compound; space group; method; N(EF) [per eV per atom]
Ni2InAs; Pbcm; r²SCAN; 0.55